1. MgHgGe2P4 (I-4), +2.4% uniaxial strain along [001], other dimensions held: HSE06 calculated energy gap 1.8 eV
2. SrAuO2 (C2/m), -1.5% uniaxial strain along [010]: HSE06 (remark: doubtful: the k-points may have missed a band edge, or a crossing of bands) calculated energy gap 3.0 eV
3. Zr4Pt4SnGeSi2 (Pm), +2.4% uniaxial strain along [001], other dimensions held: HSE06 calculated energy gap 1.4 eV
4. Hf4Zr2FeAs2 (Amm2), -2% uniaxial strain along [010]: HSE12 calculated energy gap 0.0 eV
5. bismuth oxysulfide (Pnnm), +0.5% biaxial strain in the (100) plane: r2SCANh calculated energy gap 1.7 eV
6. MgCd2Hg2Se5 (I-4m2): revM11 (remark: doubtful: the k-mesh, or the interpolation on it, may be too coarse) calculated energy gap 6.2 eV
7. In4Al3P4Sb3 (R3m): OFR2 calculated energy gap 0.0 eV
8. NbPt4Se8Te2 (P3m1): optB88-vdW calculated energy gap 0.0 eV